Crystal	Space group	Case	Method	Workfunction [eV]
ε-Ag3Sn(001)	-	-	RPBE	4.1
Zn4In(112)	Cmcm, #63	-	r²SCAN	4.1
HfWC2(10-14)	R-3m, #166	-	r²SCAN	3.5
CoNi2B(011)	Pnma, #62	-	r²SCAN	4.6
Ti2BN(10-13)	P6_3/mmc, #194	-	r²SCAN	3.7
Ta2Mo16H3Te24(001)	P-1, #2	-	r²SCAN	5.0
Sr3Ca2As3(20-21)	P6_3/mcm, #193	-	r²SCAN+rVV10	2.4
CaTbPd2P2	P63/mmc	(10-14) surface	r²SCAN	3.9
La3Al2O7(001)	I4/mmm, #139	-	r²SCAN	2.8
Cs5Ba4Ta4O16	Cmmm	(010) surface	r²SCAN+rVV10	2.3
CaTbFeCoSi4(100)	P2_1/m, #11	-	r²SCAN	2.6
LuSc2WRu4(01-12)	R-3m, #166	-	r²SCAN	3.4
ScPdSi	Pnma	(100) surface	r²SCAN	2.7
Zr6ON2	Pnnm	(213) surface	r²SCAN	3.1
La2Sn(105)	I4/mmm, #139	-	r²SCAN+rVV10	2.7
V2W(115)	Fmmm, #69	-	r²SCAN	4.4
RhIrSb(210)	Pnma, #62	-	r²SCAN	4.7
Ca4MgSn3(411)	I4/mcm, #140	-	r²SCAN	3.3
Lu2RuAl3	P63/mmc	(21-30) surface	r²SCAN	3.7
ZrZn3Al4(111)	P4/mmm, #123	-	r²SCAN	4.0
TaTeSe(0001)	P-3m1, #164	-	r²SCAN+rVV10	5.1
NdCo3Si2	P6/mmm	(10-11) surface, no spin	r²SCAN	4.2
Cr8Ni3Al(001)	C2/m, #12	-	r²SCAN	4.6
CaY2O2(105)	I4/mmm, #139	-	r²SCAN+rVV10	3.0
Mo3As	I-42m	(110) surface	r²SCAN	4.0
Mo3C(001)	P4/nmm, #129	-	PBEsol	4.3
Ti6N7(010)	Cm, #8	-	r²SCAN	3.5
Cu2Te (cuprous telluride)	C2/m, #12	(001) slab	LDA	4.4
MnCo(310)	Pm-3m, #221	-	r²SCAN	4.0
Zr5CN4(101)	C2/m, #12	-	r²SCAN	2.3
NaMoN2(10-15)	P6_3/mmc, #194	-	r²SCAN	2.3
Ca5Au2Tl4(010)	Pbam, #55	-	r²SCAN	3.1